According to SevenNet-0 (machine-learned potential), the Ca-Co-Pd-Ga compound CaCoPd2Ga4 [R-3m] has a wavenumber of the lowest-lying optical phonon at the Brillouin zone centre (negative if imaginary) of 38.59 1/cm.